First-principles data

At the r²SCAN level, ErAu2 in contact with 3C-SiC(001) shows an interface energy of 1.94 J/m².

According to r²SCAN, CoAl on InGaP2(001) has an interface energy of 1.11 J/m².